Computed values

crystal  symmetry  system  method  result
Ag  -  H_i^{0}, 27-atom supercell, referenced to the pure elements  SevenNet-l3i5 (machine-learned potential)  E_form 0.50 eV
ordered WS1.5Se0.5  No. 10  -  LDA  theoretical smallest direct gap 1.288 eV